Calculated properties

[HSE] HfPd2Se6 [C2/m], +2% biaxial strain in the (010) plane, other dimensions held: calculated smallest direct gap = 1.109 eV
[GGA-PBEsol] CaIn2GeO6 [#148] (remark: doubtful): hole effective mass (harmonic mean over directions) = 2.610 m0
[GGA-PBEsol] Co6SiSb [#123], uniaxial strain ε = -2.25% along [001]: lattice parameter a = 3.588 Å, lattice parameter c = 6.870 Å, mass density = 9.451 g/cm³, mean NN distance = 2.425 Å, shortest Si–neighbor distance in the first coordination shell = 2.388 Å, first-shell Si bond distance (max.) = 2.537 Å
[PET-OMat-S (machine-learned potential)] LaCo2Ga2 [P4/nmm] (remark: without LO-TO splitting): highest optical phonon frequency at Γ = 248 cm^-1